{"compound": "RuTiSr₂O₆", "space_group": "No. 225", "method": "PBEsol", "incompressibility [GPa]": 190}